Formula & Symmetry & System & Theory & Remark & Result & experimental value \\
\hline
YPaPt2 & Fm-3m & - & r²SCAN & - & formation energy -1.0 eV per atom & - \\
TmIn2Sn & No. 123 & - & r²SCAN & - & formation energy -0.4 eV per atom & - \\
KNa2BP2 & No. 139 & - & diffusion Monte Carlo on cohesion (with LDA's fixed nodes) & - & cohesive energy by diffusion Monte Carlo 3.12 eV per atom & - \\
Ba2Be2HfO6 & No. 12 & - & r²SCAN & - & formation energy -3.2 eV per atom & - \\
NaMn2AsO6 & No. 146 & - & r²SCAN & - & density 4.83 g/cm³; energy above competing phases 43 meV/atom; cohesive energy 4.57 eV/atom & - \\
LiGaO2 & No. 33 & - & an optimally tuned hybrid (PBE-based) & - & tuned share of exact exchange at short range 30.3 %; spread of the Wannier function that it's tuned on 0.89 Å² & - \\
CoZn & No. 227 & - & r²SCAN & - & formation energy 0.0 eV per atom & - \\
LiSmO2 & No. 62 & - & GGA-PBE & 4f moments left out & net magnetic moment 0.0 μB per atom & - \\
lautite (CuAsS) & Pnma & - & r²SCAN & - & bulk modulus 76 GPa & - \\
Cs2LiMnO4 & No. 36 & - & r²SCAN+U & the magnetic order is undecided & net magnetic moment 0.0 μB per atom & - \\
NaCoSeCl & No. 129 & double counting: following, kelvin: 600 & PBEsol+DMFT at 600 K, paramagnetic & - & paramagnet's gap by DMFT 0.0 eV; mass enhancement by DMFT 1.8; electronic heat capacity coefficient γ by DMFT, per formula unit 16.1 mJ/(mol K²); paramagnet's largest lasting local moment along one axis by DMFT 0.6 μB; largest instantaneous local moment along one axis by DMFT 1.67 μB & - \\
AcNbO4 & No. 88 & - & r²SCAN & - & volume 15 Å³ per atom & - \\
Cr5O9Cl6 & R3 & - & r²SCAN+rVV10 & - & largest atomic moment 2.25 μB; magnetisation 0.00 T; lead of parallel spins over the best other order -18 meV per magnetic atom & - \\
PtGaI5Cl2 & No. 2 & - & r²SCAN+D4 & - & volume 35 Å³ per atom & - \\
Ca5P3H & No. 193 & - & r²SCAN & - & net magnetic moment 0.0 μB per atom & - \\
BaThBr6 & No. 148 & - & r²SCAN+rVV10 & - & density 4.58 g/cm³; energy above competing phases 78 meV/atom; cohesive energy 4.30 eV/atom & - \\
SmMgN2S & No. 129 & - & r²SCAN+rVV10 & - & formation energy -1.4 eV per atom & - \\
HfIrBe & No. 189 & - & r²SCAN & - & formation energy -0.9 eV per atom & - \\
Hf2SnO6 & No. 14 & - & r²SCAN & - & density 9.04 g/cm³; cohesive energy 6.77 eV/atom & - \\
LaRh2Ge2 & No. 139 & - & r²SCAN & - & formation energy -1.0 eV per atom & - \\
ErReSi3 & P63/mmc & - & r²SCAN & - & volume 17 Å³ per atom & - \\
NaCuFe2S4 & No. 82 & - & r²SCAN & - & net magnetic moment 0.0 μB per atom & - \\
GdMg3 & No. 225 & - & r²SCAN & - & bulk modulus 41 GPa & - \\
TlAsO3 & P-31c & - & r²SCAN+rVV10 & - & net magnetic moment 0.0 μB per atom & - \\
PtI2 & No. 2 & - & HSE & - & theoretical least direct gap 1.96 eV & - \\
Bi2GeTeO8 & No. 2 & - & GGA-PBEsol & - & volume 12 Å³ per atom & - \\
LuMoO4(OH) & No. 14 & - & r²SCAN & - & volume 12 Å³ per atom & - \\
B9O & No. 63 & - & r²SCAN & - & formation energy -0.5 eV per atom & - \\
α-Sr2CrO4 & No. 139 & - & r²SCAN linear response & - & magnon speed by linear response 22.5 km/s & - \\
cubic perovskite SrCoO3 & Pm-3m & transition: Curie & PBE linear response, Monte Carlo & - & Curie temperature by linear response 582 K & Curie temperature = 280 K (perovskite) \\
CsAgF4 & No. 189 & - & r²SCAN & - & volume 19 Å³ per atom & - \\
Cs2O & No. 166 & - & vdW-DF3-opt2 & - & theoretical least direct gap 1.55 eV & - \\